First-principles data

Calculations on the reaction Ir(C2H4)2Cp(g) + 5/2 CH3CH2OH(g) → Ir(s) + 5/2 CH3CHO(g) + 9/2 C2H4(g) with r2SCAN+rVV10//rev-vdW-DF2 (remark: this method missed its lab check, putting depositions too far uphill) yield an electronic reaction energy of 2.41 eV, a reaction free energy with each gas at 1 bar (200 °C) of -0.83 eV, a reaction free energy with each gas at 1 bar (300 °C) of -1.42 eV and a reaction free energy with each gas at 1 bar (400 °C) of -2.00 eV.

With RPBE//rev-vdW-DF2, we obtain for the reaction Ru(PF3)5(g) + 5/2 O2(g) → Ru(s) + 5 POF3(g) (remark: this method missed its lab check, putting depositions too far uphill) an electronic reaction energy of -11.27 eV, a reaction free energy with each gas at 1 bar (200 °C) of -12.16 eV, a reaction free energy with each gas at 1 bar (300 °C) of -12.33 eV and a reaction free energy with each gas at 1 bar (400 °C) of -12.50 eV.

With RPBE//rev-vdW-DF2, we obtain for the reaction MoHCp(CO)3(g) + 5 H2O(g) → Mo(s) + 8 CO(g) + 8 H2(g) (remark: this method missed its lab check, putting depositions too far uphill) an electronic reaction energy of 9.56 eV, a reaction free energy with each gas at 1 bar (200 °C) of 1.36 eV, a reaction free energy with each gas at 1 bar (300 °C) of 0.02 eV and a reaction free energy with each gas at 1 bar (400 °C) of -1.33 eV.

With rev-vdW-DF2, we obtain for the reaction Rh(EtCp)(chd)(g) + 9/4 CH3CH2OH(g) → Rh(s) + 9/4 CH2CO(g) + 13/2 C2H4(g) (chd: 1,3-cyclohexadiene) (remark: this method missed its lab check, putting depositions too far uphill) an electronic reaction energy of 6.53 eV, a reaction free energy with each gas at 1 bar (200 °C) of 1.33 eV, a reaction free energy with each gas at 1 bar (300 °C) of 0.38 eV and a reaction free energy with each gas at 1 bar (400 °C) of -0.56 eV.